DFT results

Compound, Symmetry, Case, Method, Remark, Result, experimental value
L12 Pt3Fe, Pm-3m, -, PBEsol, not the ground state, "density of states within about 0.2 eV of the Fermi level 1.173 states/eV per atom; mean Fermi velocity 2.973 10⁵ m/s; spin polarisation near the Fermi level -37.38 %; largest spin moment on one atom 3.185 μB; Drude plasma energy (mean over directions) 5.860 eV; resistivity times mean free path, ρλ (mean over directions) 7.485 10⁻¹⁶ Ω m²", "ordered moment = 3.3 μB (Cu3Au type, for Fe, atomically ordered, neutron diffraction)"
CuAu-ordered Ga2PAs, P-4m2, -0.5% biaxial strain in the (001) plane, r2SCAN+rVV10, -, volume 21.2 Å³ per atom, -
ordered Sc0.75In0.25N, C2/m, ordered C2/m structure with 42% unlike-atom pairs, r2SCAN, -, lattice constant a 11.17 Å; lattice constant b 6.437 Å; lattice constant c 5.559 Å; density 5.388 g/cm³; mean distance to the nearest neighbour 2.241 Å, -
LiAgSnNi3O8, R3m, -, PBEsol, -, calculated band gap 0.00 eV, -